MgZn5S3Se3 in P3m1, In substituting for Zn (site 1 of 5), 1 in 15
functional: DFT-LDA
remark: doubtful: it includes the strain energy of another functional's geometry
substitution energy: 1.59 eV

yttrium scandium nitride (YSc4N5) in R-3m, Si replacing N (Si_N) (site 2 of 3), 1 in every 15 substituted
functional: DFT-LDA
remark: doubtful: it includes the strain energy of another functional's geometry
substitution energy: 6.60 eV

tin germanide (SnGe9) in Cm, Si replacing Ge (Si_Ge) (site 8 of 9), 1 in every 27 substituted
functional: DFT (PBEsol)
substitution energy: 0.09 eV

body-centered cubic tantalum metal, substitutional Nb (Nb_Ta), 1 in every 32 substituted
functional: MACE-MPA-0 (machine-learned potential)
substitution energy: -0.02 eV

Ga2SeS in P-6m2, Cd replacing Ga (Cd_Ga) (next to 1 Ga and 3 Se), 1 in every 16 substituted
functional: PBE+D3(BJ)
remark: doubtful
substitution energy: 1.31 eV

zirconium titanium nitride (ZrTi2N3) in I4/mmm, Mn replacing Ti (Mn_Ti), 1 in every 10 substituted
functional: PET-OMat-S (machine-learned potential)
substitution energy: 2.92 eV

SnSi2Ge3 in Pmn21, Al replacing Si (Al_Si) (site 1 of 2), 1 in every 8 substituted
functional: r2SCAN meta-GGA
substitution energy: 0.12 eV

intermetallic Ni2CuSn in Amm2, Pb replacing Sn (Pb_Sn) (site 1 of 2), 1 in every 8 substituted
functional: DFT (PBE)
substitution energy: 1.16 eV

Ga4Al2As5Sb in Pm, Bi substituting for Sb, 1 in 4
functional: DFT-LDA
remark: doubtful: it includes the strain energy of another functional's geometry
substitution energy: 0.57 eV

In2GaAlO6 in R3, Si substituting for Al, 1 in 4
functional: DFT (PBE)
substitution energy: 2.09 eV

SnGe7Se8 in Cm, Bi replacing Se (Bi_Se) (site 6 of 6), 1 in every 16 substituted
functional: PET-OMat-S (machine-learned potential)
remark: doubtful: it includes the strain energy of another functional's geometry
substitution energy: 1.56 eV

Bi2Sb2SeSTe4, Pb replacing Sb (Pb_Sb) (site 2 of 2) in a sheet, 1 in every 4 substituted
functional: PBEsol+D3
remark: doubtful: it includes the strain energy of another functional's geometry
substitution energy: 0.07 eV

MoWSe3Te in P3m1, Bi replacing Mo (Bi_Mo), 1 in every 4 substituted
functional: SevenNet-0 (machine-learned potential)
remark: doubtful: it includes the strain energy of another functional's geometry
substitution energy: 2.61 eV

Sn2SSe3 in P3m1, Sb replacing Sn (Sb_Sn) (next to 6 Se), 1 in every 8 substituted
functional: PBE+D2
remark: doubtful: it includes the strain energy of another functional's geometry
substitution energy: 0.86 eV

hafnium titanium silicide (HfTiSi4) in F222, Nb replacing Ti (Nb_Ti), 1 in every 6 substituted
functional: DFT (PBE)
substitution energy: -0.15 eV

Ge2As2Te5 in P-3m1, Al substituting for Ge, 1 in 8
functional: PW91
remark: doubtful: it includes the strain energy of another functional's geometry
substitution energy: -0.32 eV